At the SCAN+rVV10 level, Mn substituting for Cu in Cu in Fm-3m (6.25% Mn) shows an electronic DOS in a window of about ±0.4 eV centered on the Fermi energy of 0.317 states/eV per atom, a degree of spin polarisation around E$_{F}$ of -10.82 %, a total spin moment per cell of 4.284 Bohr magnetons and a largest atomic spin magnetic moment of 3.982 Bohr magnetons.

According to PET-OMAD-S (machine-learned potential), TaNb$_{2}$Ge$_{6}$ in C222 has an E$_{f}$ of -0.4 eV per atom.

At the r2SCAN level, ordered CsMgZn$_{3}$As$_{1.5}$P$_{1.5}$ in C2 shows a calculated E$_{g}$ of 0.7 eV.

According to MACE-MPA-0 (machine-learned potential), HgPbO$_{3}$ in R-3 has a G$_{VRH}$ of 14.14 GPa, a polycrystalline Young's modulus (Hill) of 40.38 GPa, an elastic constant C$_{11}$ of 169.7 GPa, an elastic constant C$_{12}$ of 99.57 GPa, an elastic constant C$_{13}$ of 60.03 GPa and an elastic constant C$_{33}$ of 105.4 GPa.

At the HSE06 level, KCuCl$_{2}$ in R-3m shows a calculated E$_{g}$ of 4.8 eV.

At the PET-OMAD-S (machine-learned potential) level, Zr2TiSi2 in P4/mbm shows an E$_{f}$ of -0.9 eV per atom.

According to LDA, the neutral $\mathrm{V_{N}}$ defect in CaInN in P4/nmm (24-atom cell) has an electronic DOS in a window of about ±0.4 eV centered on the Fermi energy of 0.138 states/eV per atom.

According to PET-OMAD-S (machine-learned potential), Mg$_{5}$Ta$_{4}$ in I4/mmm has an elastic constant C$_{44}$ of 62.96 GPa, a maximum zone-centre vibrational frequency of the computational cell of 268.9 cm⁻¹, a Voigt-Reuss-Hill Poisson ratio ν$_{VRH}$ of 0.267, an aggregate compressional wave velocity V$_{P}$ of 3.933 km/s, a transverse sound velocity v$_{t}$ of the polycrystalline aggregate of 2.216 km/s and a θ$_{D}$ from elastic constants of 272.7 K.

At the HSE06 level, the (11-20) face of ordered Cd$_{0.5}$Hg$_{0.5}$S$_{0.25}$Te$_{0.75}$ in R3m (4.5 Å film) shows an E$_{vac}$ − E$_{VBM}$ of 5.8 eV.

At the r2SCAN level, the neutral $\mathrm{Ru_{Cu}}$ defect in RuNi$_{2}$Cu in P-6m2 (36-atom cell) shows an electronic DOS in a window of about ±0.4 eV centered on the Fermi energy of 1.131 states/eV per atom, a degree of spin polarisation around E$_{F}$ of -13.52 % and a largest atomic spin magnetic moment of 1.382 Bohr magnetons.

According to r2SCAN, the $\mathrm{Hf_{In}}$ defect in Ti$_{2}$InN in P6$_{3}$/mmc (12.5% Hf) has an electronic DOS in a window of about ±0.4 eV centered on the Fermi energy of 0.561 states/eV per atom.

At the HSE06 level, the (100) face of Si$_{2}$CGe in C2 (17.2 Å film) shows an electron affinity χ of 4.5 eV.

According to rMS-RPBEl, the neutral $\mathrm{V_{Ti}}$ defect in Ti$_{2}$WTa$_{2}$C$_{5}$ in R-3m (40-atom cell) has an electronic DOS in a window of about ±0.4 eV centered on the Fermi energy of 0.300 states/eV per atom.

At the r2SCAN level, the $\mathrm{O_{N}}$ defect (next to 1 Ti and 3 W) in TiWN$_{2}$ in P3m1 (6.25% O) shows a length of lattice vector a of 3.070 Å, a c-axis lattice parameter of 11.72 Å, a mean dopant–neighbour distance over the 4 closest atoms of 2.147 Å and a ΔV/V (per-atom volumes) of 0.116 %.

At the r2SCAN level, the $\mathrm{Cs_{Ba}}$ defect in BaCuN in P4$_{2}$/mmc (1 in 8) shows a length of lattice vector a of 3.751 Å, a c-axis lattice parameter of 8.401 Å, a mean dopant–neighbour distance over the 4 closest atoms of 2.968 Å and a ΔV/V (per-atom volumes) of 1.113 %.

According to LDA, ZrTeSe in Cm has an electronic DOS in a window of about ±0.4 eV centered on the Fermi energy of 0.331 states/eV per atom.

According to LDA, the (111) face of Mg$_{3}$Ga in Pm-3m (5.0 Å film) (remark: doubtful: it includes the strain energy of another functional's geometry) has a surface formation energy of 0.7 J/m^2.

At the r2SCAN level, the neutral $\mathrm{O_{i}}$ defect in Rb$_{2}$CdZn$_{2}$O$_{4}$ in C2/m (36-atom cell) shows a max. displacement of host atoms of 0.563 Å.

According to HISS, the (100) face of CoPdNi in C2/m (5.3 Å film) (remark: doubtful: it includes the strain energy of another functional's geometry) has a surface formation energy of 1.3 J/m^2.

According to AM05, the $\mathrm{O_{N}}$ defect (next to 6 Ta) in Ta$_{2}$Nb$_{2}$CN$_{3}$ in P-3m1 (16.7% O) has an electronic DOS in a window of about ±0.4 eV centered on the Fermi energy of 0.393 states/eV per atom.

According to r2SCAN, a (10-10) thin film of TaCrAlC (about 8 Å thick (on the ordered crystal's own axes), with Zr for the outermost Al) has an electronic DOS in a window of about ±0.2 eV centered on the Fermi energy of 0.577 states/eV per atom, a degree of spin polarisation around E$_{F}$ of 18.89 % and a largest atomic spin magnetic moment of 2.995 Bohr magnetons.

At the PBEsol level, a neutral Ti-on-Te antisite (next to 3 Hf) in a sheet of Hf2TiTe6 (27-atom cell, from the pure elements) shows a defect formation enthalpy ΔH$_{f}$ of 3.7 eV.

According to HISS, the (100) face of Sr$_{2}$NiO$_{3}$Cl in P4/nmm (3.8 Å film) (remark: doubtful) has an electron affinity χ of 5.4 eV.

At the r2SCAN level, the $\mathrm{Sr_{Mg}}$ defect (2-fold site) in magnesium heptaboride in C2/m (1 in 8) shows a length of lattice vector a of 10.11 Å, a unit-cell parameter b of 10.54 Å, a c-axis lattice parameter of 5.949 Å, a mean dopant–neighbour distance over the 2 closest atoms of 2.544 Å and a ΔV/V (per-atom volumes) of 1.727 %.